{"compound": "tetragonal TaAgZn2", "space_group": "P4mm", "method": "r²SCAN", "ρph(300 K) in the ab plane [μΩ-cm]": 9.235, "phonon resistivity ρph parallel to c at T = 300 K [μΩ-cm]": 15.42, "dimensionless electron–phonon coupling λel-ph": 0.248, "mean free path of electrons at 300 K [nm]": 13.37}
{"compound": "tetragonal ordered Ba0.5Ca0.5PtN", "space_group": "P-4m2", "method": "GGA-PBEsol", "remark": "doubtful", "ρph(300 K) in the ab plane [μΩ-cm]": 3.927, "phonon resistivity ρph parallel to c at T = 300 K [μΩ-cm]": 197.3, "dimensionless electron–phonon coupling λel-ph": 0.113, "mean free path of electrons at 300 K [nm]": 29.22}
{"compound": "hexagonal Zr3PtGa5", "space_group": "P-62m", "method": "r²SCAN", "ρph(300 K) in the ab plane [μΩ-cm]": 144.5, "phonon resistivity ρph parallel to c at T = 300 K [μΩ-cm]": 102.1, "dimensionless electron–phonon coupling λel-ph": 0.913, "mean free path of electrons at 300 K [nm]": 2.017}
{"compound": "trigonal Hf3NbCN3", "space_group": "P3m1", "system": "with the lattice vectors of Hf3ZrCN3", "method": "GGA-PBEsol", "ρph(300 K) in the ab plane [μΩ-cm]": 87.34, "phonon resistivity ρph parallel to c at T = 300 K [μΩ-cm]": 32.47, "dimensionless electron–phonon coupling λel-ph": 0.510, "mean free path of electrons at 300 K [nm]": 4.818}
{"compound": "hexagonal WRu3", "space_group": "P6_3/mmc", "method": "GGA-PBEsol", "ρph(300 K) in the ab plane [μΩ-cm]": 31.45, "phonon resistivity ρph parallel to c at T = 300 K [μΩ-cm]": 15.37, "dimensionless electron–phonon coupling λel-ph": 0.711, "mean free path of electrons at 300 K [nm]": 3.773}
{"compound": "tetragonal ordered Mg0.5Cd0.5", "space_group": "P4/mmm", "system": "with the lattice vectors of PdCd", "method": "GGA-PBEsol", "ρph(300 K) in the ab plane [μΩ-cm]": 3.244, "phonon resistivity ρph parallel to c at T = 300 K [μΩ-cm]": 3.035, "dimensionless electron–phonon coupling λel-ph": 0.208, "mean free path of electrons at 300 K [nm]": 28.68}
{"compound": "hexagonal SrPtZn", "space_group": "P-6m2", "method": "r²SCAN", "ρph(300 K) in the ab plane [μΩ-cm]": 8.987, "phonon resistivity ρph parallel to c at T = 300 K [μΩ-cm]": 22.52, "dimensionless electron–phonon coupling λel-ph": 0.249, "mean free path of electrons at 300 K [nm]": 15.17}
{"compound": "tetragonal W2IrCo", "space_group": "I4/mmm", "method": "r²SCAN", "ρph(300 K) in the ab plane [μΩ-cm]": 7.899, "phonon resistivity ρph parallel to c at T = 300 K [μΩ-cm]": 8.793, "dimensionless electron–phonon coupling λel-ph": 0.324, "mean free path of electrons at 300 K [nm]": 11.67}
{"compound": "tetragonal LaRh2NiB", "space_group": "P4/mmm", "method": "r²SCAN", "ρph(300 K) in the ab plane [μΩ-cm]": 14.93, "phonon resistivity ρph parallel to c at T = 300 K [μΩ-cm]": 24.73, "dimensionless electron–phonon coupling λel-ph": 0.178, "mean free path of electrons at 300 K [nm]": 36.12}
{"compound": "Au (gold)", "system": "under uniaxial strain of +1.5% in the [001] direction", "method": "GGA-PBEsol", "remark": "doubtful: the k-mesh, or the interpolation on it, may be too coarse", "ρph(300 K) in the ab plane [μΩ-cm]": 2.402, "phonon resistivity ρph parallel to c at T = 300 K [μΩ-cm]": 2.431, "dimensionless electron–phonon coupling λel-ph": 0.169, "mean free path of electrons at 300 K [nm]": 36.12, "experimental value": "unstrained Au (Fm-3m): resistivity 2.3 μΩ cm (298 K), resistivity 2.2 μΩ cm (bulk value), electron–phonon coupling constant 0.13 (femtosecond pump-probe reflectivity)"}
{"compound": "tetragonal AgAuIn4", "space_group": "P4/mmm", "method": "r²SCAN", "ρph(300 K) in the ab plane [μΩ-cm]": 8.684, "phonon resistivity ρph parallel to c at T = 300 K [μΩ-cm]": 8.981, "dimensionless electron–phonon coupling λel-ph": 0.444, "mean free path of electrons at 300 K [nm]": 13.59}
{"compound": "tetragonal YTaGa", "space_group": "P4/nmm", "system": "with the lattice vectors of ScTaGa", "method": "GGA-PBEsol", "ρph(300 K) in the ab plane [μΩ-cm]": 28.38, "phonon resistivity ρph parallel to c at T = 300 K [μΩ-cm]": 67.12, "dimensionless electron–phonon coupling λel-ph": 0.476, "mean free path of electrons at 300 K [nm]": 4.409}
{"compound": "hexagonal LaIrAl", "space_group": "P-62m", "method": "r²SCAN", "ρph(300 K) in the ab plane [μΩ-cm]": 125.5, "phonon resistivity ρph parallel to c at T = 300 K [μΩ-cm]": 144.1, "dimensionless electron–phonon coupling λel-ph": 0.856, "mean free path of electrons at 300 K [nm]": 2.337}
{"compound": "tetragonal TaZnAl", "space_group": "P4/nmm", "method": "r²SCAN", "ρph(300 K) in the ab plane [μΩ-cm]": 17.12, "phonon resistivity ρph parallel to c at T = 300 K [μΩ-cm]": 40.45, "dimensionless electron–phonon coupling λel-ph": 0.472, "mean free path of electrons at 300 K [nm]": 6.380}
{"compound": "HfTaIr4Zn2", "space_group": "P4/mmm", "method": "r²SCAN", "ρph(300 K) in the ab plane [μΩ-cm]": 21.92, "phonon resistivity ρph parallel to c at T = 300 K [μΩ-cm]": 3.814, "dimensionless electron–phonon coupling λel-ph": 0.221, "mean free path of electrons at 300 K [nm]": 17.49}
{"compound": "hexagonal Ru2Rh", "space_group": "P6_3/mmc", "method": "GGA-PBEsol", "ρph(300 K) in the ab plane [μΩ-cm]": 7.886, "phonon resistivity ρph parallel to c at T = 300 K [μΩ-cm]": 8.524, "dimensionless electron–phonon coupling λel-ph": 0.421, "mean free path of electrons at 300 K [nm]": 6.989}